With r2SCAN+rVV10, we obtain for wurtzite GaN with 25% Zn and 8.33% W on the cation sublattice (zero pressure, one Ga32Zn12W4N48 SQS) an average bond length l_av of W of 1.874 angstrom.